Simulation summary

formula  space group  theory  result
NbNiRhIr  Pmmm  r²SCAN  μ_Nb -0.09 μB; μ_Ni 0.48 μB; μ_Rh 0.22 μB; μ_Ir 0.17 μB
BaSr$_{2}$In$_{2}$  P4/mbm  r²SCAN  μ_Sr 0.05 μB; μ_In 0.10 μB
NiNF  P-3m1  r2SCAN+rVV10  μ_Ni 1.21 μB; μ_N -0.12 μB; μ_F 0.09 μB
Ag$_{2}$PbAlF$_{8}$  P$\bar{1}$  r²SCAN  μ_Ag 0.32 μB
La$_{2}$Mg$_{4}$FePt  Amm2  r²SCAN  μ_Fe 2.73 μB
potassium zinc titanium selenide KZnTiSe3  P21/m  r2SCAN+rVV10  μ_Ti 0.82 μB
Zr$_{2}$MnRu  Fm$\bar{3}$m  r²SCAN  μ_Zr -0.42 μB; μ_Mn 3.38 μB; μ_Ru 0.36 μB
Rb$_{3}$RhF$_{7}$  Cm  r²SCAN  μ_Rh 0.59 μB
Sr4CaYCu4Co2O14  C2/m  r2SCAN+U  μ_Co 2.62 μB
RbLi6NpO6  R-3m  r²SCAN  μ_Np 1.85 μB; μ_O -0.03 μB
Na$_{6}$CuF$_{8}$  I4/mmm  r²SCAN  μ_Cu 0.78 μB
Sc$_{12}$Co$_{6}$Sb  Im$\bar{3}$  r²SCAN  μ_Sc -0.11 μB; μ_Co 0.67 μB